DFT results

* LaIrNiAs₂ (lanthanum iridium nickel arsenide) (P3₂21): PBE lattice parameter a 6.881 Å, cell length c 7.309 Å
* CuCoGeO₄ (Imma): r²SCAN net magnetic moment μ 0.57 μB per atom
* RhPtAl2 (P4/mmm), -2.25% biaxial strain in the (001) plane, other dimensions held: PBEsol (remark: without LO-TO splitting) highest phonon wavenumber at q = 0 (without LO–TO splitting) 412 cm^-1
* SnPbGe₂ (tin lead germanide) (Pmm2), +0.8% uniaxial strain along [001]: PBE lattice parameter a 4.327 Å, b-axis length 4.485 Å, cell length c 6.514 Å, ρ_calc 6.190 g/cc, ⟨d_NN⟩ 2.659 Å, shortest Sn–neighbor distance in the first coordination shell 2.712 Å
* InSc₄N₅ (indium scandium nitride) (I4/m): PBEsol ρ_calc 5.298 g/cc, ⟨d_NN⟩ 2.188 Å, lattice parameter a 7.130 Å, cell length c 4.496 Å, average of the 6 shortest interatomic distances from the In site 2.308 Å
* In₂AlAsSb₂ (Imm2), +1.2% biaxial strain in the (100) plane: r²SCAN lattice parameter a 4.382 Å, b-axis length 13.50 Å, cell length c 6.330 Å, ρ_calc 5.099 g/cc, ⟨d_NN⟩ 2.640 Å, shortest Al–neighbor distance in the first coordination shell 2.553 Å
* In₂SeS (Amm2): HSE06 computed E_g 1.40 eV
* IrCo₂ intermetallic (P3̄m1), +2.4% uniaxial strain along [0001], other dimensions held: LDA (remark: not the ground state) net magnetic moment μ 1.00 μB per atom
* Cd₃Se₂Te (P3m1), +1.5% uniaxial strain along [0001]: PBEsol atomic volume 30.3 Å³ per atom
* Ti₂TaCu₃ intermetallic (P3m1), at 10 GPa: PBE density of electronic states g(E) within roughly 0.2 eV on either side of the Fermi level 0.987 states/eV per atom
* AuPdIn intermetallic (P6₃/mmc): PBEsol ρ_calc 13.46 g/cc, ⟨d_NN⟩ 2.709 Å, lattice parameter a 4.618 Å, cell length c 5.589 Å, average of the 11 shortest interatomic distances from the Pd site 2.877 Å
* Os₄GeSi₃ (R3), -3% biaxial strain in the (11-20) plane: mBJ computed E_g 0.33 eV
* 33R-silicon carbide (R3m), -1.6% uniaxial strain along [0001]: PBEsol average electron effective mass 0.49 mₑ; vs experiment: unstrained SiC (α, P63mc): electron mass = 0.6 m_e (averaged effective mass)
* SrCo₂ZrO₆ (strontium cobalt zirconium oxide) (P4/mmm), at 12 GPa: PBEsol atomic volume 9.5 Å³ per atom
* Li₂NbAsO₆ (R3̄): WC harmonic average of the effective mass of holes over crystal directions 2.181 mₑ
* cubic ZrO2 (Fm-3m): PBEsol average electron effective mass 0.77 mₑ